Computed values

At the r2SCAN molecular dynamics level, the recoil ejection of SiF from the surface of Si0.5Ge0.5(100)-(2×1), with one H on each dimer atom, then modified (H replaced by F: 1.6 per nm²) (7.469 eV of recoil energy imparted along the outward normal to the entire SiF moiety, attached via 3 Si–Ge bonds with its Si lying 1.53 Å beneath the topmost atom, 1.22 nm² simulation cell, 0 K, single run) shows a max. displacement in the slab as the SiF group gets clear of 1.30 Å.